| Formula | Symmetry | System | Theory | Remark | Result |
|---|---|---|---|---|---|
| Pd3Cu4 | Fmmm | - | MS-B86bl | - | density of states within about 0.4 eV of the Fermi level 0.595 states/eV per atom |
| Sn3Pd2Mg8 | Cmmm, no. 65 | (100) face, 8.7 Å thick layer | PBEsol | - | surface energy 0.60 J/m2 |
| BaSi2 | P4332 | N substituting for Si, 1 in 32 | HSE06 | doubtful: a missing or small moment may come from starting with too little spin, or none | calculated gap between filled and empty levels 0.000 eV |
| Ni5Co5Y2 | Pmmm, no. 47 | - | HSE03 | doubtful: the cells may be in different spin or electronic states, so their differences needn't come from the stated change | density of states within about 0.4 eV of the Fermi level 0.358 states/eV per atom; spin polarisation near the Fermi level -25.99 %; largest spin moment on one atom 2.048 μB |
| ZnCoHf4 | P4/mmm, no. 123 | - | SevenNet-0 (machine-learned potential) | - | volume 18.8 Å³/atom |
| GaMg4Ba5 | - | (110) thin film, parent-cubic {110} orientation, with a thickness of about 9 Å | r²SCAN | - | density of states within about 0.2 eV of the Fermi level 0.998 states/eV per atom |
| GaTa5B2 | Fmmm, no. 69 | N at the B position, 1 out of 8 | r²SCAN | - | substitution energy 0.63 eV |
| KLiPdCl6 | P312 | neutral Cl interstitial, 27-atom cell | r²SCAN | - | net spin moment of the cell 1 μB; largest spin moment on one atom 0.255 μB |
| CaPd4In2 | - | (100) film, about 8 Å thick (on the ordered crystal's own axes), with Ga for the outermost In | HSE06 | doubtful | density of states within about 0.2 eV of the Fermi level 0.379 states/eV per atom |
| Zn3Ni2Pd2 | R-3m, no. 166 | - | r²SCAN | - | formation energy -0.31 eV/atom |
| AgPtMo5Nb | Pmm2, no. 25 | In at the Ag position, 1 out of 4 | r²SCAN | - | substitution energy -1.05 eV |
| Zn4Cu3Ti | P4/mmm, no. 123 | Li at the Cu position (site 3 of 3), 1 out of 12 | PBEsol | - | substitution energy -0.44 eV |
| Mg6SeSTe4 | Cm, no. 8 | - | PBEsol | doubtful: it relaxed to a cell whose proportions differ from the given one's by over 8% | mean electron effective mass 0.19 m_e |
| SrMg8Zn4 | C2/m | neutral Mg interstitial, 26-atom cell, from the pure elements | PET-OMat-S (machine-learned potential) | - | formation energy 1.08 eV |
| Hf3TaNi2 | Fmm2 | - | SevenNet-l3i5 (machine-learned potential) | without LO-TO splitting | highest zone-center phonon frequency 238 cm-1 |
| Sn2Ru | I4/mcm, no. 140 | (100) face, 12.7 Å thick layer | PBEsol | - | work function 4.35 eV |
| Ti2MoAu | P4/mmm | (110) surface, 9.1 Å film | r²SCAN | - | calculated band gap 0.00 eV |
| Cr2Se3 | P-31c | - | LDA | doubtful: the average over energy may be far from the value at the Fermi level itself, and can even change the other way | spin polarisation near the Fermi level 81.00 % |
| Al7Rh2Ru5 | P2/m, no. 10 | Cu at the Rh position, 1 out of 4 | AM05 | doubtful: it includes the strain energy of another functional's geometry | substitution energy 1.14 eV |
| LiNi2Si | Fm-3m | Sb substituting for Si, 1 in 8 | AM05 | - | density of states within about 0.4 eV of the Fermi level 0.550 states/eV per atom |
| Cd2Pb4S3Se3 | C2/m, no. 12 | neutral Pb interstitial, 36-site supercell | PBEsol | - | largest shift of a host atom 2.774 Å |
| Al3NbTi2 | P-3m1, no. 164 | Ta at the Nb position, 1 out of 6 | r²SCAN | - | density of states within about 0.4 eV of the Fermi level 0.634 states/eV per atom |
| CaPdNiAl5 | Imm2 | (100) surface, 9.8 Å film | PBEsol | - | density of states within about 0.2 eV of the Fermi level 0.510 states/eV per atom |
| InIr2Ti | P4/mmm, no. 123 | neutral Ti vacancy defect, 32-atom supercell, elemental reference states | r2SCAN+D3(BJ) | - | formation energy 3.82 eV |
| Mo2Ti3 | - | (0001) thin film, ≈9-Å-thick layer, film plane {111} in the underlying cubic frame, outermost Ti exchanged for Mn | LDA | - | density of states within about 0.2 eV of the Fermi level 0.931 states/eV per atom |
| PdPtSi4 | R-3m, no. 166 | (11-20) face, 8.2 Å thick layer | PBEsol | - | surface energy 1.03 J/m2 |
| NbTa3Y2Ge4 | C222, no. 21 | - | SOGGA | doubtful: it includes the strain energy of another functional's geometry | formation energy -0.62 eV/atom |
| Si8CGe7 | Pm | Ga substituting for Si (site 4 of 8), 6.25% Ga | HSE06 | - | density of states within about 0.4 eV of the Fermi level 0.106 states/eV per atom |
| SnVS4 | Imma, no. 74 | (110) face, 7.4 Å thick layer | r²SCAN | doubtful | net magnetic moment 0.11 μB/atom |
| Co16NbTi | C2/m, no. 12 | - | MACE-MPA-0 (machine-learned potential) | - | transverse speed of sound in a polycrystal 3.208 km/s; elastic Debye temperature 472.4 K |
| Sn2Ga3Co5 | P2_1/m, no. 11 | neutral Sn interstitial, 40-atom supercell, elemental reference states | MACE-MPA-0 (machine-learned potential) | doubtful: a label or description may not fit the structure that was computed | formation energy 1.30 eV |
| SnPb4S4Se | Imm2, no. 44 | (010) face, 8.9 Å thick layer | HSE06 | - | surface energy 0.20 J/m2 |